Simulation summary

| compound | symmetry | theory | incompressibility [GPa] |
|---|---|---|---|
| MoSeI | F-43m, no. 216 | r2SCAN+rVV10 | 56 |
| FeGa(AsO$_{4}$)$_{2}$ | I-4, no. 82 | r2SCAN+U | 21 |
| PtRuSbTe$_{3}$ | P2$_{1}$, no. 4 | r2SCAN+rVV10 | 114 |
| FeMoN2 | P63mc | r²SCAN | 290 |
| Ti$_{4}$NiCd$_{4}$ | I4/mmm, no. 139 | r²SCAN | 97 |
| K$_{3}$Cu$_{3}$W$_{2}$S$_{7}$ | P2$_{1}$, no. 4 | r²SCAN | 25 |
| K$_{2}$Hf$_{2}$O$_{5}$ | C2/m, no. 12 | r²SCAN | 59 |
| PdIn$_{3}$ | I-4, no. 82 | r²SCAN | 74 |
| WNi$_{5}$Cu$_{3}$ | Pmmn, no. 59 | r²SCAN | 219 |
| Y2Rh6B | Fm-3m | r²SCAN | 189 |
| Fe$_{3}$Al$_{3}$Si$_{2}$ | Pnna, no. 52 | r²SCAN | 141 |
| Ca$_{4}$SnSe$_{5}$ | I4/m, no. 87 | r2SCAN+rVV10 | 54 |